Computed values

pristine Rh(111), surface Rh atom (bonded to 9 Rh, and to N of the adsorbate; 0.1 Å above the adsorbate-free surface's top heavy atom; one of 4 alike) beside reacted Sn(NMe2)4 (split into C6H18N3Sn (on Rh) and C2H6N (on Rh)), 1.01 nm⁻² coverage; r²SCAN on r²SCAN+rVV10 geometries (remark: other products may be lower); Bader charge on Rh in the ground state 0.12 e; Q$_{Bader}$ of Rh (final state, incl. core-hole charge) -0.01 e; range of initial-state Rh 3d5/2 core-level shifts among like atoms (max − min) 0.08 eV